Simulation summary

YCu$_2$ScTe$_4$ (space group P2/m, no. 10); AMSET without the carriers' screening of phonons (r2SCAN's bands fitted to HSE06's, with spin-orbit coupling); p-type carrier mobility at 300 K computed with AMSET: 146 cm²/(V s); AMSET-calculated p-type power factor maximized over carrier concentration at 300 K: 6.5 μW/(cm K²); p-type Seebeck coefficient S (10¹⁹ cm⁻³, 300 K, AMSET): 171 μV/K; maximum p-type thermoelectric figure of merit at 300 K (assumed κ$_L$): 0.13; μ$_h$ (AMSET, 300 K, second-best axis): 103 cm²/(V s); polar optical phonon scattering rate of holes in the pure crystal at 300 K: 41.6 per ps
MgIn$_2$N$_2$ (space group R$\bar{3}$m, no. 166); AMSET without the carriers' screening of phonons (r2SCAN's bands fitted to HSE06's, with spin-orbit coupling); p-type carrier mobility at 300 K computed with AMSET: 90 cm²/(V s); AMSET-calculated p-type power factor maximized over carrier concentration at 300 K: 23.1 μW/(cm K²); p-type Seebeck coefficient S (10¹⁹ cm⁻³, 300 K, AMSET): 387 μV/K; maximum p-type thermoelectric figure of merit at 300 K (assumed κ$_L$): 0.62; μ$_h$ (AMSET, 300 K, second-best axis): 12 cm²/(V s); polar optical phonon scattering rate of holes in the pure crystal at 300 K: 22.2 per ps